Computed values

## NaCu2InI6 in C2
an optimally tuned hybrid (PBE-based, with a spin-orbit correction) results
calculated smallest vertical gap minus fundamental gap at the optimally tuned hybrid level: 0.00 eV

## ZrIBr in Pnma
r²SCAN+rVV10 results
E_form: -1.2 eV/atom

## PtBi2I in Pmma
r2SCAN results
calculated bandgap: 0.0 eV

## NaLaS2 in R-3m
r²SCAN+rVV10 results
calculated minimum direct band gap: 3.26 eV